Computed values

r2SCAN+rVV10 run on tetragonal Sn₂CS₂ (space group I4/mmm, #139) finished: formation energy = 0.46 eV per atom
DFT-PBEsol run on SrHfO3 (space group R3m) (remark: doubtful) finished: volume = 13.7 Å³ per atom
DFT-r2SCAN run on orthorhombic AgCuTa₂S₆ (space group Cmmm, #65) finished: volume = 19.8 Å³ per atom
DFT (LDA) run on hexagonal SnS (space group P6̄m2, #187) (remark: without LO-TO splitting) finished: highest zone-center phonon = 145 cm⁻¹
PBE+D3(BJ) run on trigonal MoPtS₄ (space group P3̄m1, #164) finished: theoretical band gap = 0.00 eV
PBE+D3(BJ) run on monoclinic CdHgI₄ (space group C2/m, #12) finished: bulk modulus = 18 GPa
DFT-PBE run on FeCoNi (space group P3m1), -3% uniaxial strain along [0001] finished: density of states within about 0.2 eV of the Fermi level = 1.221 states/eV per atom, mean Fermi velocity = 2.412 10⁵ m/s, spin polarisation near the Fermi level = -70.10 %, largest spin moment on one atom = 2.461 μB
DFT-PBE run on tetragonal NaTmO₂ (space group I4₁/amd, #141) finished: lattice constant a = 4.585 Å, lattice constant c = 10.29 Å, density = 6.873 g/cm³, mean distance to the nearest neighbour = 2.291 Å, shortest distance from Tm to its first shell of neighbours = 2.285 Å, longest distance from Tm to its first shell of neighbours = 2.311 Å